{"compound": "LaIrP", "space_group": "I41md", "system": "-1.5% (110) biaxial strain", "method": "DFT-PBEsol", "mean density of states in a window of roughly ±0.2 eV centred on E_F [states/eV per atom]": 0.649, "strain energy E_s [meV per atom]": 6.678, "mean biaxial stress (tension positive) [GPa]": -3.504}
{"compound": "ErHf", "space_group": "P-6m2", "method": "DFT-PBEsol", "mean density of states in a window of roughly ±0.2 eV centred on E_F [states/eV per atom]": 3.891, "mean magnitude of the group velocity on the Fermi surface [10⁵ m/s]": 0.975, "spin polarization around the Fermi energy [%]": -68.34, "largest local magnetic moment (spin contribution) [Bohr magnetons]": 2.465}